Simulation summary

When Mn at the Σ11 (113)[1-10] symmetric tilt grain boundary in fcc Rh (1.19 solute atoms per nm²) is calculated with RPBE (remark: the same calculation in r2SCAN missed its lab check), the most negative segregation energy among the sites, from the most stable site in bulk Rh (negative = attractive) is -0.06 eV.